First-principles data

1. RhAsO4 (space group I41md): DFT-r2SCAN energy separation ΔE to the next valence band 0.34 eV
2. ScZr4Pt5Sn5 (space group R3m): DFT-r2SCAN volume-normalized absorption cross section of a small nanosphere in water (400–700 nm) 4.9 μm²/μm³, volume-normalized absorption cross section of a small nanosphere in water (700–1350 nm) 0.78 μm²/μm³
3. TaCa2N3 (space group Cmce, orthorhombic): DFT-r2SCAN minimum tantalum–nitrogen bond distance d_min 1.89 Å, minimum calcium–nitrogen bond distance d_min 2.36 Å
4. Pt4Pd5V2 (space group P2/m, monoclinic): DFT-r2SCAN minimum vanadium–palladium bond distance d_min 2.53 Å, minimum vanadium–platinum bond distance d_min 2.58 Å, nearest-neighbour Pd–Pd distance 2.71 Å
5. InTiZr2 (space group C2/m, monoclinic): DFT-r2SCAN zirconium electric field gradient (Vzz) 2.41 ×10²¹ V/m², (Vxx − Vyy)/Vzz at the Zr site 0.57, size of the Zr NMR quadrupolar coupling CQ 10.3 MHz, highest Zr NQR frequency 2.92 MHz, titanium electric field gradient (Vzz) -1.70 ×10²¹ V/m², (Vxx − Vyy)/Vzz at the Ti site 0.60
6. Hg2NaCsBr6 (space group R-3, rhombohedral): r²SCAN+rVV10 V/N 38 Å^3/atom
7. LaO2H2Cl (space group Pnma, orthorhombic): r²SCAN shifted to the HSE06 gap n∞ 1.80, electronic part of the relative permittivity (εel) 3.24, index of refraction at 589 nm 1.82, Δn(λ → ∞) 0.019, birefringence Δn at 589 nm 0.020, Abbe value 51
8. InZr4Si (space group P4/mcc, tetragonal): DFT-r2SCAN compression modulus 113 GPa
9. Cu2NiLa (space group P-1, triclinic): DFT-r2SCAN mean net atomic charge of La from Bader analysis 1.34 e, mean net atomic charge of Ni from Bader analysis -0.55 e, mean net atomic charge of Cu from Bader analysis -0.39 e
10. Sr2NiIrAl4 (space group Amm2): DFT-r2SCAN Drude plasma frequency 3.75 eV, rms Fermi velocity ⟨v_F²⟩^(1/2) 4.86 ×10⁵ m/s, ρλ 18.4 ×10⁻¹⁶ Ω m², plasma frequency along the direction where it is lowest 2.66 eV, largest principal plasma frequency 4.63 eV, resistivity–mean free path product along the best axis 12.6 ×10⁻¹⁶ Ω m²
11. LaOS (space group Cmce, orthorhombic): r²SCAN+SOC spin splitting of the valence band 0.00 meV, valence-band linear Rashba/Dresselhaus spin-splitting coefficient 0.00 eV Å, conduction-band spin splitting 0.00 meV, CB spin-splitting coefficient α 0.00 eV Å
12. Al3Cu2PdY3 (space group P-62m, hexagonal): DFT-r2SCAN volume-normalized absorption cross section of a small nanosphere in water (400–700 nm) 18 μm²/μm³, volume-normalized absorption cross section of a small nanosphere in water (700–1350 nm) 7.8 μm²/μm³
13. Ba2Ge5Si3O18 (space group P-6): DFT-r2SCAN V/N 14 Å^3/atom
14. grattarolaite (Fe3O7P): r²SCAN+U conduction-band effective mass 26.00 m_0
15. In3Au2CuY2Ca (space group Amm2, orthorhombic): DFT-r2SCAN copper electric field gradient (Vzz) 2.63 ×10²¹ V/m², (Vxx − Vyy)/Vzz at the Cu site 0.04, size of the Cu NMR quadrupolar coupling CQ 14.0 MHz, highest Cu NQR frequency 7.01 MHz
16. Ba2AcNpS6 (space group P21/c): r²SCAN+rVV10 mean Bader basin volume V_Bader of Ba 27.8 Å^3, mean Bader basin volume V_Bader of Ac 24.3 Å^3, mean Bader basin volume V_Bader of Np 17.9 Å^3, mean Bader basin volume V_Bader of S 32.9 Å^3